Computed values

Q: What does r2SCAN+rVV10 give for a (100) slab of N1 Zr2 (I4_1/amd)?
A: The specific surface energy is 2.0 J/m².

Task: estimate the r2SCAN meta-GGA result for Pt3 Y7 (P6_3mc).
Answer: B0 63 GPa

Task: estimate the r2SCAN meta-GGA result for As5 Hf4 Si3 (Pm).
Answer: cell volume per atom 18 Å3/atom

Q: What does HSE06 hybrid DFT give for Cu3 Li1 S4 Ti1 (P-43m)?
A: The cell volume per atom is 19 Å3/atom.

Q: What does r2SCAN+rVV10 give for YBi3(AsO4)4 (P-4)?
A: The enthalpy of formation is -1.8 eV/atom.

Task: estimate the HSE06 hybrid DFT result for Ba2 O8 Th3 (P-1).
Answer: calculated minimum vertical gap between the valence and conduction bands 4.48 eV, ρ_calc 7.47 g/cm³ and ΔE vs. competing phases 88 meV per atom

Task: estimate the r2SCAN+rVV10 result for Nb3 Sb2 Te5 (I-43m).
Answer: calculated minimum vertical gap between the valence and conduction bands 1.23 eV

Q: What does r2SCAN meta-GGA give for Co1 Si4 (P4/mmm)?
A: The shear modulus G is 103 GPa and the elastic modulus (E) is 253 GPa.

Task: estimate the r2SCAN meta-GGA result for Mn4 Sb4 W1 (I4/m).
Answer: maximum local magnetic moment 3.62 μ_B, magnetisation μ0M 0.00 T, unsigned degree of spin polarisation at EF 0.00 % and magnetic energy difference ΔE = E_other − EFM (lowest-energy other order) -35 meV per magnetic atom

Q: What does r2SCAN meta-GGA give for Co1 Fe2 Pb1 (Cmcm)?
A: The average surface energy γ_avg of the Wulff particle is 1.00 J/m², the flatness of the equilibrium crystal habit is 1, the elongation of the equilibrium crystal shape is 1.57, the Wulff crystal sphericity is 0.90 and the formation energy ΔEf for a 5 nm crystallite is 0.380 eV/atom.

Q: What does r2SCAN meta-GGA give for Cs2 Pd1 S1 (Cmcm)?
A: The calculated band gap is 0.8 eV.

Task: estimate the the study of a defect (r2SCAN, against HSE06's band edges) result for ruthenium in an interstitial position in Ga1 O6 Tm3 (Cmc2_1).
Answer: mid-gap defect formation energy in the most favourable chemical-potential limit 4.99 eV and interstitial incorporation energy of ruthenium from its elemental phase, with the Fermi level at the centre of the band gap 4.99 eV